Computed values

When MgGeAs2 in I-42d (carriers: electrons) is calculated with HSE06, the minimum vertical separation between the two lowest conduction bands near the CBM (HSE06, up to 5 eV) is 0.22 eV. When RhSCl in P63mc (carriers: electrons) is calculated with HSE06, the minimum vertical separation between the two lowest conduction bands near the CBM (HSE06, up to 5 eV) is 0.13 eV.